First-principles data

[DFT (r2SCAN)] NiCu6Ru2 (space group Immm): formation energy from the elements = 0.24 eV/atom
[BLYP] Ti2VSi3 (space group Amm2) (remark: doubtful: it includes the strain energy of another functional's geometry): formation energy from the elements = -0.21 eV/atom
[hybrid DFT (HSE06)] Mo2Ga2C (space group P63/mmc): formation energy from the elements = -0.19 eV/atom
[PET-MAD-S 1.6+D3(BJ) (machine-learned potential)] Bi4TeSe3S2 (space group Cm): formation energy from the elements = -0.45 eV/atom
[r²SCAN+rVV10] Zr2O (space group P-3m1): formation energy from the elements = -1.97 eV/atom
[MS-B86bl] Pb2CdSe2Te (space group Immm) (remark: doubtful: it includes the strain energy of another functional's geometry): formation energy from the elements = -0.39 eV/atom
[DFT (r2SCAN)] Fr5Br2I3 (space group C2/m): formation energy from the elements = -1.91 eV/atom
[DFT-PBEsol] Cd8Mg2SeSTe8 (space group P1): formation energy from the elements = -0.50 eV/atom
[hybrid DFT (HSE06)] SrMgCu2Zn2 (space group P-3m1) (remark: doubtful: it includes the strain energy of another functional's geometry): formation energy from the elements = -0.15 eV/atom
[DFT (r2SCAN)] BaSc2S3 (space group P-3m1): formation energy from the elements = -2.17 eV/atom
[MACE-MPA-0 (machine-learned potential)] TlGaSe2 (space group I4/mcm): formation energy from the elements = -0.58 eV/atom
[PET-OMat-S (machine-learned potential)] Pd3Au2Al (space group Cmmm): formation energy from the elements = -0.47 eV/atom
[DFT (r2SCAN)] Zr4Ag (space group I4/mmm) (remark: doubtful: it includes the strain energy of another functional's geometry): formation energy from the elements = -0.03 eV/atom
[DFT (r2SCAN)] Ca2LaInS4 (space group P2/m): formation energy from the elements = -1.97 eV/atom
[r²SCAN+rVV10] Li2IrCl6 (space group R-3): formation energy from the elements = -1.33 eV/atom
[DFT-PBEsol] CoPt5Ni4 (space group P4/mmm): formation energy from the elements = -0.09 eV/atom
[r²SCAN+D3(BJ)] YZr2N3 (space group I4/mmm): formation energy from the elements = -2.01 eV/atom
[DFT (r2SCAN)] Mn5Fe5Ga2 (space group C2/m) (remark: doubtful: it includes the strain energy of another functional's geometry): formation energy from the elements = 0.25 eV/atom
[optPBE-vdW] 6H-BaRuO3 (space group P63/mmc): formation energy from the elements = -2.05 eV/atom
[hybrid DFT (HSE06)] Y6AsSe5 (space group C2/m) (remark: doubtful: it includes the strain energy of another functional's geometry): formation energy from the elements = -1.98 eV/atom
[DFT (r2SCAN)] Hf5VRu4 (space group P4/mmm) (remark: not the ground state; doubtful): formation energy from the elements = -0.65 eV/atom
[PET-OMat-S (machine-learned potential)] Pt2Cu5Ge (space group Pbam): formation energy from the elements = -0.18 eV/atom
[DFT (r2SCAN)] Pb4CdSe2Te3 (space group Cm): formation energy from the elements = -0.54 eV/atom
[PET-OMat-S (machine-learned potential)] MgSc4Ag (space group P4/mmm): formation energy from the elements = -0.08 eV/atom
[DFT-PBEsol] Ge3Si11 (space group Cm): formation energy from the elements = 0.01 eV/atom
[PET-OMAD-S (machine-learned potential)] Ag2SiTe3 (space group P21/c): formation energy from the elements = -0.01 eV/atom
[rev-vdW-DF2] Sr2AuN (space group R-3m): formation energy from the elements = -0.74 eV/atom
[DFT (r2SCAN)] InGaAl8N10 (space group P4/m): formation energy from the elements = -1.13 eV/atom
[hybrid DFT (HSE06)] KNaMoO2F4 (space group P4/nmm): formation energy from the elements = -2.45 eV/atom
[r²SCAN+SOC] Ti3WRu2 (space group P4/mmm) (remark: doubtful: it includes the strain energy of another functional's geometry): formation energy from the elements = -0.54 eV/atom
[PET-OMAD-S (machine-learned potential)] SrCd2Ge2 (space group I4/mmm): formation energy from the elements = -0.34 eV/atom
[DFT (r2SCAN)] La4InSnGe4 (space group P4/m): formation energy from the elements = -0.88 eV/atom